Calculated properties

1. SrMg₂Bi₂ (P3̄m1), at a temperature of 300 K: r2SCAN+rVV10 a-axis κ_ph within one 100 nm crystallite 3.7 W m⁻¹ K⁻¹, lattice thermal conductivity κ_L of an individual 100 nm crystallite along the b axis 3.7 W m⁻¹ K⁻¹, lattice contribution to the thermal conductivity along c within one grain of size 100 nm 3.4 W m⁻¹ K⁻¹
2. CoAsO₄ (I4₁md), at a temperature of 600 K: r2SCAN+U a-axis κ_ph within one 100 nm crystallite 8.8 W m⁻¹ K⁻¹, lattice thermal conductivity κ_L of an individual 100 nm crystallite along the b axis 8.8 W m⁻¹ K⁻¹, lattice contribution to the thermal conductivity along c within one grain of size 100 nm 16 W m⁻¹ K⁻¹
3. Ca₅Sn₂P₆ (Pbam), at a temperature of 600 K: r2SCAN meta-GGA a-axis κ_ph within one 100 nm crystallite 0.92 W m⁻¹ K⁻¹, lattice thermal conductivity κ_L of an individual 100 nm crystallite along the b axis 0.77 W m⁻¹ K⁻¹, lattice contribution to the thermal conductivity along c within one grain of size 100 nm 1.5 W m⁻¹ K⁻¹
4. BaCaCdSb2 (Cmc21), at 600 K: r2SCAN+rVV10 a-axis κ_ph within one 100 nm crystallite 0.91 W m⁻¹ K⁻¹, lattice thermal conductivity κ_L of an individual 100 nm crystallite along the b axis 0.65 W m⁻¹ K⁻¹, lattice contribution to the thermal conductivity along c within one grain of size 100 nm 0.58 W m⁻¹ K⁻¹